MoRe3Al2 (space group P4mm)
functional: r2SCAN
net magnetic moment μ: 0.00 μ_B/atom